Relaxed structures from a DFT study of Si on S's site in free-standing monolayer 1T-ZrS2

They can include metastable forms and reference structures, such as a clean host or a free molecule. Learned potentials proposed many of the starting structures, and made any amorphous part.

A slab (S71SiZr36, charge +1, net moment 1 μB), relaxed in HSE06:
108
Lattice="22.0655 0 0 -11.0328 19.1093 0 0 0 19" pbc="T T F"
S 0.006 4.319 7.635
S 3.799 4.327 7.849
S 1.785 1.014 7.863
S 20.296 1.017 7.872
S 18.276 4.329 7.866
S -1.904 7.489 7.89
S 1.914 7.486 7.877
S 11.042 16.75 7.915
S 5.529 1.061 7.992
S 16.553 1.067 8.01
S 0.004 10.635 8.008
S -7.368 16.915 8.031
S 7.385 16.92 8.035
S -3.674 16.972 8.048
S 9.206 1.069 8.073
S 12.881 1.071 8.082
S 7.375 4.256 8.085
S 11.046 4.259 8.133
S 14.712 4.258 8.107
S 5.568 7.437 8.06
S 16.511 7.439 8.083
S -3.719 10.61 8.074
S 3.731 10.611 8.058
S 7.391 10.579 8.146
S 9.217 13.733 8.132
S 12.87 13.729 8.136
S -5.535 13.761 8.093
S -1.845 13.798 8.059
S 1.858 13.8 8.056
S 5.551 13.766 8.085
S 0.009 16.985 8.071
S 3.691 16.977 8.053
S 9.211 7.418 8.169
S 12.88 7.418 8.183
S 11.045 10.574 8.198
S 14.696 10.577 8.163
Zr -1.885 3.263 8.971
Zr 1.901 3.261 8.966
Zr 0.008 6.421 9.122
Zr 11.041 18.794 9.111
Zr -3.69 6.396 9.386
Zr 3.704 6.394 9.372
Zr -1.824 9.56 9.434
Zr 1.841 9.557 9.423
Zr -7.356 19.099 9.364
Zr 7.372 19.098 9.376
Zr 5.527 3.175 9.459
Zr 9.201 3.169 9.527
Zr 12.881 3.17 9.539
Zr 16.556 3.173 9.485
Zr -3.658 12.727 9.508
Zr 0.009 12.732 9.472
Zr 3.675 12.725 9.497
Zr -9.128 15.816 9.539
Zr 9.143 15.815 9.541
Zr -5.494 15.908 9.47
Zr -1.827 15.912 9.5
Zr 1.845 15.912 9.501
Zr 5.511 15.907 9.472
Zr -3.681 19.095 9.462
Zr 0.008 19.096 9.51
Zr 3.697 19.095 9.476
Zr 7.364 6.351 9.572
Zr 11.04 6.352 9.613
Zr 14.717 6.351 9.597
Zr -5.491 9.537 9.578
Zr 5.506 9.533 9.553
Zr 9.198 9.525 9.628
Zr 12.882 9.525 9.64
Zr 7.339 12.678 9.561
Zr 11.04 12.69 9.623
Zr 14.741 12.68 9.573
S 3.475 2.184 10.68
S 18.615 2.184 10.694
S -1.677 5.188 10.727
S 1.696 5.187 10.72
S 0.011 8.383 10.764
S -9.281 18.107 10.768
S 9.302 18.105 10.772
S 7.3 2.113 10.912
S 14.779 2.111 10.93
S 5.417 5.283 10.898
S 16.666 5.285 10.918
S -3.605 8.439 10.902
S 3.625 8.44 10.886
S -1.812 11.645 10.912
S 1.832 11.642 10.905
S -3.677 14.868 10.927
S 0.008 14.853 10.923
S 3.693 14.863 10.925
S -1.858 18.05 10.92
S 1.87 18.048 10.925
S -5.577 18.079 10.864
S 5.595 18.075 10.874
S 11.036 2.103 10.957
S 9.172 5.267 11.004
S 12.9 5.268 11.017
S 7.32 8.457 11.013
S 14.757 8.46 11.033
S -5.475 11.67 10.996
S 5.491 11.665 10.981
S 9.178 11.663 11.04
S 12.9 11.666 11.047
S -7.326 14.873 10.972
S 7.342 14.868 10.97
S 11.041 14.872 10.975
S 11.036 8.459 11.061
Si 0.01 3.755 11.365

A slab (S71SiZr36, net moment 2 μB), relaxed in HSE06:
108
Lattice="22.0655 0 0 -11.0328 19.1093 0 0 0 19" pbc="T T F"
S 1.846 1.011 7.966
S 20.212 1.04 8.022
S 5.541 1.052 8.035
S -0.027 4.243 7.963
S 3.797 4.302 7.966
S 18.296 4.282 8.033
S 1.853 7.438 8.04
S 9.208 1.066 8.08
S 12.864 1.068 8.091
S 16.531 1.056 8.072
S 7.399 4.264 8.073
S 11.038 4.264 8.11
S 14.681 4.262 8.102
S -1.866 7.433 8.06
S 12.867 7.448 8.132
S 16.533 7.442 8.113
S 5.54 7.451 8.083
S 9.211 7.451 8.119
S -3.696 10.615 8.103
S -0.004 10.616 8.074
S 3.693 10.619 8.09
S 7.37 10.622 8.125
S 11.037 10.627 8.147
S 14.7 10.621 8.137
S -5.527 13.787 8.112
S -1.846 13.791 8.093
S 1.842 13.793 8.092
S 5.525 13.792 8.107
S 9.199 13.8 8.135
S 12.867 13.803 8.139
S -7.361 16.958 8.084
S -3.676 16.972 8.078
S 0 16.982 8.089
S 3.675 16.977 8.087
S 7.355 16.972 8.096
S 11.031 16.952 8.089
Zr 1.907 3.194 9.222
Zr 20.16 3.191 9.346
Zr -0.002 0.001 9.425
Zr 0.005 6.366 9.447
Zr 3.701 0.005 9.472
Zr 7.366 0 9.492
Zr 11.032 0 9.526
Zr 14.699 -0.001 9.51
Zr 5.526 3.179 9.472
Zr 9.195 3.189 9.526
Zr 12.869 3.187 9.539
Zr 16.537 3.176 9.516
Zr 3.687 6.369 9.492
Zr 7.363 6.37 9.521
Zr 18.379 6.371 9.532
Zr -1.84 9.548 9.501
Zr 1.841 9.549 9.49
Zr 5.524 9.554 9.537
Zr -3.678 12.736 9.541
Zr -0.001 12.735 9.52
Zr 3.678 12.735 9.534
Zr -5.515 15.923 9.518
Zr -1.838 15.919 9.518
Zr 1.836 15.919 9.52
Zr 5.513 15.92 9.524
Zr 7.332 19.107 9.52
Zr 11.033 6.371 9.559
Zr 14.704 6.369 9.55
Zr 9.196 9.56 9.573
Zr 12.869 9.559 9.582
Zr 16.543 9.554 9.556
Zr -7.359 12.745 9.569
Zr 7.359 12.745 9.561
Zr 11.032 12.75 9.579
Zr -9.191 15.94 9.562
Zr 9.188 15.942 9.559
S 3.658 2.142 10.837
S 1.825 5.233 10.83
S 7.347 2.118 10.93
S 18.386 2.128 10.901
S -1.806 5.256 10.879
S 5.506 5.294 10.925
S 0.006 8.457 10.911
S 3.664 8.472 10.938
S 1.833 11.657 10.947
S -1.847 18.046 10.946
S -9.201 18.114 10.921
S -5.52 18.066 10.927
S 9.203 18.089 10.932
S 11.027 2.115 10.963
S 14.705 2.112 10.957
Si 0.044 2.238 11.037
S 9.185 5.303 10.973
S 12.872 5.303 10.987
S 16.556 5.298 10.963
S -3.66 8.482 10.963
S 7.346 8.484 10.979
S 11.03 8.491 11.006
S 14.717 8.489 10.997
S -5.507 11.679 10.988
S -1.832 11.66 10.953
S 5.507 11.673 10.976
S 9.188 11.685 11.006
S 12.875 11.688 11.011
S -7.345 14.883 10.983
S -3.676 14.867 10.959
S -0.002 14.855 10.953
S 3.672 14.861 10.96
S 7.343 14.875 10.981
S 11.033 14.888 10.997
S 1.838 18.042 10.953
S 5.51 18.052 10.951

A slab (S71SiZr36, net moment 2 μB), relaxed in HSE06:
108
Lattice="22.0655 0 0 -11.0328 19.1093 0 0 0 19" pbc="T T F"
S 20.255 0.931 7.727
S 0.128 4.288 7.727
S 18.123 4.399 7.698
S 3.841 4.334 7.94
S 11.039 16.801 7.939
S 1.817 1.074 7.955
S 16.519 1.065 7.988
S -1.857 7.456 7.988
S 1.926 7.473 8.011
S 7.362 16.89 8.01
S 5.548 1.083 8.084
S 9.198 1.081 8.148
S 12.852 1.083 8.114
S 14.616 4.298 8.059
S 16.457 7.487 8.059
S -3.706 10.623 8.113
S 0.006 10.628 8.089
S 3.708 10.617 8.134
S -5.531 13.788 8.147
S -1.846 13.803 8.127
S 1.841 13.8 8.129
S 5.53 13.775 8.134
S -7.358 16.949 8.083
S -3.675 16.985 8.12
S -0.005 16.992 8.127
S 3.67 16.976 8.089
S 7.378 4.274 8.162
S 11.016 4.274 8.17
S 9.193 7.444 8.209
S 5.558 7.45 8.163
S 12.83 7.455 8.186
S 7.37 10.607 8.184
S 11.021 10.61 8.208
S 14.678 10.616 8.169
S 9.198 13.755 8.162
S 12.859 13.767 8.16
Zr 20.101 3.258 8.635
Zr 2.04 3.311 9.122
Zr 11.025 18.873 9.123
Zr 16.492 3.244 9.346
Zr 0.054 6.404 9.28
Zr 18.308 6.39 9.345
Zr 7.353 19.045 9.28
Zr 3.678 0 9.44
Zr 14.707 0.011 9.498
Zr -1.85 9.552 9.497
Zr 1.837 9.584 9.523
Zr -5.506 15.923 9.545
Zr 5.49 15.912 9.523
Zr -3.671 19.101 9.545
Zr 11.036 0.001 9.566
Zr 5.594 3.18 9.574
Zr 9.22 3.193 9.604
Zr 12.861 3.193 9.587
Zr 3.727 6.444 9.558
Zr 7.374 6.384 9.647
Zr 14.667 6.394 9.577
Zr 5.535 9.574 9.618
Zr 12.856 9.558 9.65
Zr 16.537 9.56 9.586
Zr -3.677 12.737 9.566
Zr -0.005 12.741 9.551
Zr 3.674 12.742 9.565
Zr 7.348 12.714 9.618
Zr 11.03 12.717 9.645
Zr 14.716 12.713 9.602
Zr 9.154 15.845 9.557
Zr -9.151 15.86 9.573
Zr -1.833 15.921 9.574
Zr 1.835 15.928 9.551
Zr 11.022 6.382 9.65
Zr 9.197 9.553 9.671
S 18.616 2.238 10.589
S -1.824 5.053 10.588
S 3.535 2.18 10.807
S 1.759 5.19 10.756
S -9.314 18.143 10.808
S 9.256 18.176 10.757
S 14.803 2.151 10.911
S 16.617 5.269 10.867
S -3.655 8.4 10.91
S -0.01 8.373 10.867
S -5.578 18.083 10.943
S 5.616 18.117 10.867
S 7.332 2.109 11.023
S 11.046 2.114 11.031
S 5.47 5.295 11.014
S 12.9 5.299 11.047
S 3.638 8.475 11.014
S 14.733 8.473 11.046
S -1.834 11.633 10.97
S -5.502 11.672 11.03
S 1.828 11.657 10.994
S 5.492 11.692 11.041
S -7.354 14.89 11.022
S -3.687 14.867 11.001
S 0.009 14.858 10.999
S 3.691 14.883 10.994
S 7.351 14.906 11.014
S 11.021 14.91 11.013
S -1.847 18.054 11.001
S 1.88 18.066 10.971
S 9.19 5.291 11.071
S 7.331 8.494 11.089
S 11.038 8.491 11.105
S 9.182 11.699 11.089
S 12.884 11.691 11.07
Si -1.372 2.915 11.302

A slab (S71SiZr36, charge -1, net moment 1 μB), relaxed in HSE06:
108
Lattice="22.0655 0 0 -11.0328 19.1093 0 0 0 19" pbc="T T F"
S 0.088 4.366 7.839
S 3.818 4.309 7.909
S 18.322 4.358 7.885
S 20.297 0.875 7.977
S 12.848 1.041 8.012
S 16.531 1.014 7.966
S 7.414 4.278 8.023
S 11.028 4.291 8.046
S 14.644 4.314 8.004
S 16.418 7.567 8.016
S 1.838 0.958 8.094
S 5.533 1.009 8.062
S 9.203 1.036 8.055
S 1.846 7.438 8.129
S 5.582 7.506 8.08
S 9.231 7.505 8.104
S 12.86 7.515 8.141
S -0.011 16.923 8.131
S 3.672 16.916 8.107
S -1.806 7.347 8.242
S -0.016 10.561 8.243
S 3.658 10.602 8.208
S 7.373 10.661 8.21
S 11.045 10.684 8.243
S -1.843 13.744 8.216
S 1.824 13.739 8.204
S 5.52 13.768 8.201
S -3.686 16.922 8.168
S 7.376 16.926 8.153
S -7.371 16.953 8.237
S -3.676 10.603 8.259
S 14.701 10.669 8.256
S -5.526 13.786 8.27
S 9.209 13.837 8.276
S 12.869 13.85 8.299
S 11.041 17.055 8.321
Zr 20.231 3.103 9.009
Zr 1.929 3.182 9.179
Zr 16.549 3.168 9.329
Zr 18.128 6.487 9.27
Zr 5.566 3.178 9.426
Zr 12.872 3.172 9.43
Zr 3.739 6.36 9.447
Zr 3.665 19.098 9.439
Zr 18.366 0 9.496
Zr 9.216 3.183 9.467
Zr 7.379 6.38 9.496
Zr 11.005 6.386 9.532
Zr 14.602 6.362 9.549
Zr -3.661 19.101 9.51
Zr 0 19.092 9.501
Zr 3.696 0.022 9.597
Zr 0.12 6.258 9.571
Zr 5.541 9.561 9.611
Zr 9.199 9.581 9.633
Zr -1.836 15.906 9.616
Zr 1.837 15.901 9.576
Zr 5.525 15.921 9.595
Zr -1.84 9.489 9.674
Zr 1.861 9.524 9.667
Zr -5.565 9.64 9.697
Zr 12.853 9.586 9.677
Zr -3.669 12.732 9.684
Zr -0.002 12.699 9.669
Zr 3.684 12.727 9.65
Zr -7.386 12.797 9.728
Zr 7.371 12.773 9.682
Zr 11.022 12.784 9.719
Zr -5.521 15.932 9.668
Zr -9.226 16.015 9.741
Zr 9.222 16.014 9.693
Zr -0.021 0.234 9.756
S 18.389 2.2 10.707
S 14.737 2.145 10.832
S 3.69 2.222 10.84
S 16.591 5.292 10.826
S 7.375 2.143 10.904
S 11.051 2.13 10.9
S 1.996 5.185 10.855
S 5.561 5.284 10.899
S 9.203 5.285 10.94
S 1.854 18.075 10.938
S 5.484 18.102 10.941
Si -0.132 2.508 11.034
S 12.865 5.265 10.965
S -3.729 8.338 10.988
S 3.717 8.413 11.008
S 7.365 8.452 11.017
S 3.667 14.873 11.04
S -5.474 18.103 11.024
S -1.819 18.073 10.984
S -1.177 4.446 11.089
S 0.01 8.345 11.051
S 14.686 8.446 11.052
S 11.021 8.458 11.051
S -1.837 11.614 11.109
S 1.845 11.634 11.102
S 5.513 11.657 11.079
S 9.183 11.673 11.125
S 12.861 11.682 11.144
S -3.656 14.87 11.09
S 0.012 14.858 11.052
S 7.32 14.899 11.089
S -9.155 18.178 11.107
S 9.092 18.162 11.057
S -5.511 11.67 11.159
S -7.336 14.902 11.151
S 11.015 14.915 11.161

A slab (S71SiZr36, charge +2), relaxed in rev-vdW-DF2:
108
Lattice="21.9866 0 0 -10.9933 19.041 0 0 0 19" pbc="T T F"
S 1.937 1.14 7.699
S 20.051 1.14 7.697
S 10.994 16.596 7.698
S 0.001 4.23 7.918
S 5.598 1.136 8.043
S 16.389 1.136 8.04
S 3.847 4.345 7.983
S 18.14 4.346 7.981
S -7.317 16.88 7.988
S 7.317 16.879 7.986
S -1.889 7.427 8.118
S 1.89 7.426 8.118
S 9.167 13.618 8.133
S 12.821 13.619 8.134
S -3.648 16.928 8.116
S 3.647 16.928 8.114
S 9.182 1.108 8.206
S 12.804 1.108 8.205
S -3.704 10.563 8.206
S 0 10.578 8.158
S 3.704 10.562 8.205
S -5.519 13.705 8.165
S -1.839 13.739 8.165
S 1.839 13.739 8.164
S 5.519 13.705 8.162
S 0 16.942 8.164
S 7.375 4.274 8.26
S 10.993 4.27 8.317
S 14.611 4.275 8.259
S 5.551 7.406 8.262
S 16.436 7.406 8.262
S 7.361 10.535 8.279
S 10.994 10.514 8.309
S 14.626 10.535 8.281
S 9.182 7.396 8.357
S 12.805 7.396 8.358
Zr 10.994 18.883 8.6
Zr 2.024 3.278 9.108
Zr 19.963 3.278 9.106
Zr 3.72 0.023 9.267
Zr 18.267 0.023 9.264
Zr 0 6.348 9.446
Zr 9.183 15.799 9.381
Zr 12.804 15.799 9.383
Zr -5.5 15.858 9.532
Zr 5.5 15.857 9.528
Zr 5.567 3.174 9.638
Zr 16.42 3.174 9.637
Zr -1.824 9.53 9.603
Zr 1.823 9.53 9.602
Zr -3.663 12.694 9.628
Zr 0 12.698 9.622
Zr 3.663 12.694 9.626
Zr -1.832 15.858 9.595
Zr 1.832 15.858 9.594
Zr -3.646 19.017 9.574
Zr 0 19.031 9.637
Zr 3.646 19.017 9.572
Zr 9.181 3.173 9.737
Zr 12.806 3.173 9.736
Zr -3.683 6.41 9.657
Zr 3.683 6.41 9.657
Zr 5.511 9.54 9.71
Zr 16.476 9.54 9.71
Zr -7.328 12.692 9.685
Zr 7.328 12.692 9.684
Zr 10.993 12.653 9.685
Zr 7.339 6.355 9.788
Zr 10.993 6.35 9.843
Zr 14.648 6.354 9.787
Zr 9.16 9.51 9.803
Zr 12.826 9.51 9.804
S -9.378 18.151 10.595
S 9.376 18.151 10.594
S 3.481 2.088 10.785
S 18.506 2.087 10.783
S -1.784 5.106 10.841
S 1.783 5.107 10.842
S 10.993 14.927 10.942
S -5.625 18.038 10.902
S 5.625 18.038 10.899
S 0 8.373 11.001
S -3.703 14.846 11.035
S 3.703 14.846 11.033
S -7.397 14.901 10.976
S 7.396 14.902 10.973
S 7.272 2.068 11.1
S 14.715 2.067 11.098
S 5.431 5.237 11.121
S 16.556 5.236 11.12
S -3.617 8.443 11.113
S 3.617 8.444 11.113
S -1.828 11.628 11.069
S 1.828 11.628 11.068
S -5.483 11.664 11.129
S 5.483 11.665 11.128
S 0 14.82 11.056
S -1.864 17.976 11.059
S 1.865 17.976 11.058
S 10.994 2.071 11.161
S 9.138 5.251 11.239
S 12.849 5.251 11.238
S 7.295 8.47 11.222
S 14.692 8.469 11.222
S 9.161 11.69 11.173
S 12.824 11.69 11.174
Si -0.001 0.615 11.303
S 10.993 8.473 11.27

A slab (S71SiZr36, charge +1, net moment 1 μB), relaxed in rev-vdW-DF2:
108
Lattice="21.9866 0 0 -10.9933 19.041 0 0 0 19" pbc="T T F"
S 20.177 0.931 7.711
S 0.121 4.276 7.711
S 18.042 4.393 7.688
S 1.829 1.06 7.926
S 16.45 1.064 7.984
S 3.845 4.326 7.96
S -1.858 7.437 7.985
S 1.938 7.451 8.029
S 11.002 16.722 7.961
S 7.342 16.811 8.029
S 5.541 1.087 8.102
S 12.8 1.093 8.143
S 14.551 4.296 8.105
S 16.381 7.465 8.105
S -3.707 10.583 8.144
S 0.01 10.59 8.098
S 1.844 13.745 8.146
S -1.844 13.752 8.147
S -7.332 16.872 8.102
S -3.663 16.924 8.135
S -0.006 16.936 8.146
S 3.66 16.911 8.097
S 9.168 1.091 8.181
S 7.357 4.27 8.221
S 10.974 4.273 8.232
S 5.551 7.423 8.22
S 3.71 10.574 8.177
S 14.612 10.575 8.233
S -5.522 13.729 8.182
S 5.523 13.714 8.177
S 9.173 13.695 8.219
S 12.806 13.708 8.222
S 9.164 7.423 8.301
S 12.776 7.433 8.262
S 7.357 10.562 8.259
S 10.979 10.567 8.301
Zr 20.014 3.255 8.618
Zr 2.024 3.29 9.118
Zr 10.988 18.817 9.119
Zr 0.048 6.385 9.279
Zr 7.32 18.98 9.279
Zr 3.666 -0.001 9.449
Zr 16.438 3.226 9.372
Zr 18.251 6.365 9.372
Zr 14.649 0.009 9.524
Zr -1.844 9.523 9.524
Zr 10.993 -0.001 9.609
Zr 5.567 3.159 9.627
Zr 3.704 6.414 9.612
Zr 14.621 6.368 9.65
Zr 1.823 9.551 9.56
Zr -3.664 12.695 9.61
Zr -0.008 12.7 9.581
Zr 3.656 12.699 9.614
Zr -9.113 15.814 9.628
Zr 9.123 15.8 9.612
Zr -5.483 15.869 9.587
Zr -1.828 15.865 9.606
Zr 1.823 15.872 9.581
Zr 5.465 15.86 9.56
Zr -3.659 19.029 9.587
Zr 9.187 3.177 9.676
Zr 12.821 3.176 9.653
Zr 7.342 6.353 9.738
Zr 5.509 9.539 9.697
Zr 16.485 9.523 9.654
Zr 7.319 12.674 9.697
Zr 10.995 12.679 9.738
Zr 14.668 12.67 9.677
Zr 10.984 6.354 9.751
Zr 9.165 9.518 9.783
Zr 12.815 9.525 9.752
S 18.564 2.222 10.606
S -1.803 5.027 10.606
S 3.498 2.166 10.84
S 1.729 5.154 10.786
S -9.288 18.102 10.841
S 9.226 18.14 10.786
S 16.577 5.239 10.925
S -0.015 8.332 10.902
S 5.602 18.061 10.901
S 14.762 2.134 10.968
S -3.628 8.363 10.969
S -1.823 11.589 11.023
S 1.813 11.615 11.045
S 3.673 14.837 11.044
S -5.568 18.025 10.992
S 1.877 17.999 11.022
S 7.292 2.091 11.097
S 11.008 2.095 11.104
S 5.431 5.265 11.089
S 12.865 5.27 11.137
S 3.604 8.44 11.085
S 14.694 8.438 11.138
S -5.471 11.634 11.104
S 5.462 11.656 11.128
S -3.67 14.816 11.055
S 0.008 14.805 11.05
S -7.326 14.854 11.097
S 7.319 14.873 11.084
S 10.981 14.878 11.089
S -1.841 17.985 11.054
S 9.15 5.264 11.178
S 7.291 8.462 11.192
S 10.998 8.46 11.226
S 9.143 11.669 11.192
S 12.842 11.659 11.178
Si -1.313 2.873 11.312

A slab (S71SiZr36), relaxed in rev-vdW-DF2:
108
Lattice="21.9866 0 0 -10.9933 19.041 0 0 0 19" pbc="T T F"
S 20.179 0.935 7.717
S 0.117 4.272 7.716
S 18.051 4.388 7.675
S 1.825 1.061 7.926
S 3.838 4.322 7.933
S 11.002 16.734 7.936
S 16.454 1.059 7.974
S -1.851 7.435 7.975
S 1.927 7.449 8.011
S 7.339 16.821 8.011
S 5.537 1.081 8.078
S 12.804 1.086 8.116
S 14.557 4.291 8.073
S 16.388 7.462 8.073
S -3.7 10.583 8.118
S 0.009 10.589 8.076
S 3.704 10.577 8.148
S 1.842 13.746 8.126
S 5.518 13.719 8.147
S -1.842 13.751 8.123
S -7.329 16.879 8.08
S -3.662 16.924 8.107
S -0.004 16.934 8.123
S 3.661 16.911 8.075
S 9.168 1.085 8.152
S 7.357 4.265 8.181
S 10.976 4.267 8.186
S 5.548 7.424 8.181
S 9.163 7.421 8.248
S 12.781 7.431 8.216
S 7.352 10.565 8.208
S 10.981 10.569 8.248
S 14.618 10.577 8.186
S -5.516 13.732 8.153
S 9.17 13.7 8.18
S 12.811 13.712 8.18
Zr 20.012 3.255 8.634
Zr 2.029 3.293 9.118
Zr 10.988 18.813 9.125
Zr 0.048 6.388 9.284
Zr 7.319 18.978 9.282
Zr 3.666 -0.001 9.441
Zr 16.435 3.224 9.357
Zr 18.249 6.369 9.358
Zr 14.648 0.009 9.51
Zr -1.846 9.524 9.51
Zr 1.826 9.552 9.542
Zr 5.465 15.857 9.543
Zr 10.992 -0.001 9.585
Zr 5.572 3.16 9.596
Zr 9.187 3.177 9.64
Zr 12.818 3.177 9.62
Zr 3.708 6.42 9.585
Zr 14.619 6.368 9.613
Zr 16.482 9.525 9.62
Zr -3.664 12.695 9.587
Zr -0.007 12.7 9.563
Zr 3.657 12.698 9.59
Zr 14.668 12.67 9.642
Zr -9.114 15.809 9.597
Zr 9.12 15.795 9.584
Zr -5.484 15.868 9.565
Zr -1.828 15.864 9.584
Zr 1.824 15.871 9.562
Zr -3.658 19.029 9.566
Zr 7.343 6.355 9.693
Zr 10.983 6.355 9.703
Zr 5.512 9.54 9.659
Zr 9.165 9.519 9.73
Zr 12.814 9.524 9.703
Zr 7.319 12.673 9.659
Zr 10.994 12.677 9.691
S 18.551 2.222 10.613
S -1.81 5.035 10.613
S 3.51 2.167 10.831
S 1.74 5.161 10.78
S -9.281 18.092 10.834
S 9.222 18.127 10.784
S 16.565 5.245 10.905
S -0.015 8.339 10.896
S 5.596 18.057 10.896
S 14.755 2.138 10.957
S -3.636 8.367 10.957
S -1.827 11.592 11.006
S 1.815 11.617 11.029
S -3.672 14.815 11.035
S 0.006 14.806 11.038
S 3.672 14.834 11.028
S -5.564 18.022 10.976
S -1.84 17.987 11.035
S 1.872 18 11.005
S 7.295 2.096 11.075
S 11.005 2.098 11.075
S 5.441 5.27 11.058
S 9.151 5.268 11.136
S 12.86 5.274 11.102
S 3.612 8.442 11.066
S 14.687 8.44 11.101
S 7.297 8.462 11.15
S -5.476 11.633 11.077
S 5.465 11.654 11.096
S 12.837 11.655 11.135
S -7.329 14.849 11.076
S 7.321 14.866 11.067
S 10.982 14.866 11.058
S 10.996 8.461 11.184
S 9.145 11.664 11.15
Si -1.329 2.879 11.325

A slab (S71SiZr36, charge -1, net moment 1 μB), relaxed in rev-vdW-DF2:
108
Lattice="21.9866 0 0 -10.9933 19.041 0 0 0 19" pbc="T T F"
S 0 4.274 7.899
S 3.697 4.252 7.916
S 18.288 4.255 7.917
S 1.839 0.992 8.009
S 5.497 1.027 7.984
S 9.165 1.044 7.986
S 12.823 1.045 7.987
S 16.491 1.027 7.986
S 20.149 0.992 8.01
S 7.347 4.241 7.962
S 10.994 4.239 7.975
S 14.639 4.241 7.964
S -1.842 7.423 7.982
S 1.842 7.423 7.981
S 5.495 7.422 7.99
S 9.163 7.428 7.99
S 12.824 7.428 7.991
S 16.491 7.422 7.992
S -3.665 10.587 8.028
S 0 10.582 8.025
S 3.664 10.587 8.027
S 7.327 10.595 8.032
S 10.994 10.605 8.033
S 14.659 10.594 8.033
S -1.834 13.742 8.037
S 1.834 13.742 8.037
S -5.498 13.751 8.048
S 5.499 13.751 8.048
S -3.668 16.906 8.025
S 0.001 16.91 8.019
S 3.668 16.906 8.026
S 9.162 13.774 8.065
S 12.825 13.774 8.065
S -7.331 16.911 8.052
S 7.331 16.912 8.053
S 10.994 16.959 8.091
Zr -1.818 3.15 9.334
Zr 1.82 3.148 9.335
Zr 5.465 3.165 9.388
Zr 9.151 3.175 9.421
Zr 12.837 3.175 9.424
Zr 16.523 3.165 9.389
Zr -0.001 6.323 9.397
Zr 3.654 6.319 9.423
Zr 7.323 6.341 9.421
Zr 10.993 6.345 9.429
Zr 14.663 6.341 9.423
Zr 18.331 6.319 9.426
Zr 3.663 0.01 9.501
Zr 7.328 0.007 9.451
Zr 10.993 0.004 9.455
Zr 14.659 0.008 9.453
Zr 18.324 0.011 9.504
Zr -5.496 9.516 9.473
Zr -1.831 9.507 9.473
Zr 1.831 9.507 9.473
Zr 5.496 9.516 9.47
Zr 9.159 9.526 9.469
Zr 12.827 9.526 9.47
Zr -7.338 12.713 9.503
Zr -3.668 12.69 9.5
Zr 0 12.689 9.489
Zr 3.668 12.69 9.499
Zr 7.338 12.714 9.504
Zr 10.994 12.714 9.506
Zr -9.177 15.918 9.531
Zr -5.505 15.872 9.502
Zr -1.835 15.867 9.478
Zr 1.835 15.867 9.48
Zr 5.505 15.873 9.502
Zr 9.178 15.918 9.529
Zr 0.001 0.092 9.591
S 3.687 2.147 10.875
S 7.329 2.131 10.873
S 10.992 2.127 10.882
S 14.657 2.131 10.875
S 18.299 2.148 10.876
S -1.81 5.249 10.862
S 1.812 5.249 10.861
S 5.495 5.278 10.867
S 9.159 5.289 10.879
S 12.827 5.289 10.881
S 16.492 5.278 10.869
S -3.663 8.433 10.908
S 0 8.431 10.899
S 3.663 8.432 10.905
S 7.33 8.445 10.907
S 10.993 8.45 10.908
S 14.655 8.445 10.909
S -5.495 11.621 10.942
S -1.829 11.621 10.938
S 1.83 11.62 10.937
S 5.494 11.62 10.941
S 9.162 11.627 10.946
S 12.825 11.628 10.947
S -3.654 14.808 10.945
S 0 14.808 10.935
S 3.654 14.807 10.945
S -5.469 17.994 10.935
S -1.828 17.993 10.913
S 1.828 17.993 10.914
S 5.47 17.994 10.936
S -7.315 14.806 10.965
S 7.316 14.807 10.965
S 10.993 14.816 10.979
S -9.114 18.002 10.986
S 9.116 18.002 10.987
Si -0.003 2.199 11.101
